With MACE-MPA-0 (machine-learned potential), we obtain for a (100) slab of tetragonal ZrFeNiSi2 [I-4m2] (3.7 Å thick film) a specific surface energy of 2.15 J m-2.

With HSE, we obtain for a (100) slab of triclinic Sc8Hf2Zr [P-1] (15.8 Å thick film) (remark: doubtful: it includes the strain energy of another functional's geometry) a specific surface energy of 1.22 J m-2.

With GGA-PBEsol, we obtain for a (100) slab of tetragonal EuRhSi3 [I4mm] (8.3 Å thick film) a specific surface energy of 1.35 J m-2.

In the lab, Al (fcc, Fm-3m) shows a mean surface energy of 1.14 J/m². Calculations on a (001) slab of cubic aluminum (Al) [P4_132] (6.9 Å thick film) with EAM (force field) yield a specific surface energy of 0.93 J m-2.

With optB88-vdW, we obtain for a (11-20) slab of hexagonal HfCu2 [P6/mmm] (8.4 Å thick film) (remark: doubtful: it includes the strain energy of another functional's geometry) a specific surface energy of 2.08 J m-2.

Calculations on the (010) surface of Ge2Sb2SeTe4 [Cm] (8.9 Å film) with r2SCAN+rVV10 (remark: doubtful: it includes the strain energy of another functional's geometry) yield a specific surface energy of 0.34 J m-2.

Calculations on a (001) slab of tetragonal NbNi4P2 [P4_2/mnm] (5.3 Å thick film) with r²SCAN yield a specific surface energy of 2.17 J m-2.

Calculations on a (001) slab of tetragonal WPtAu [P4/nmm] (12.3 Å thick film) with r²SCAN yield a specific surface energy of 0.84 J m-2.

With LDA, we obtain for the (110) surface of MgYPt2 [Fm-3m] (9.4 Å film) (remark: doubtful: it includes the strain energy of another functional's geometry) a specific surface energy of 1.27 J m-2.

Calculations on a (010) slab of monoclinic Ag2HgGeS3Se [Cm] (11.9 Å thick film) with r2SCAN+SOC (remark: doubtful: it includes the strain energy of another functional's geometry) yield a specific surface energy of 0.34 J m-2.

Calculations on a (11-20) slab of trigonal YAgS2 [P3m1] (4.0 Å thick film) with r2SCAN+D3(BJ)-ATM yield a specific surface energy of 0.66 J m-2.

With GGA-PBEsol, we obtain for the (10-10) surface of Mn2ZnC [P63/mmc] (7.3 Å film) a specific surface energy of 2.55 J m-2.

With r²SCAN, we obtain for a (11-20) slab of rhombohedral NaTmS2 [R-3m] (3.9 Å thick film) a specific surface energy of 0.73 J m-2.

With r²SCAN, we obtain for a (100) slab of tetragonal Pt2CuZn [I4/mmm] (4.0 Å thick film) a specific surface energy of 1.94 J m-2.

With r2SCAN+SOC, we obtain for a (110) slab of tetragonal Ba2Cd [I4/mmm] (14.8 Å thick film) a specific surface energy of 0.39 J m-2.

With GGA-PBEsol, we obtain for a (001) slab of orthorhombic NbWB [Cmcm] (7.9 Å thick film) a specific surface energy of 3.98 J m-2.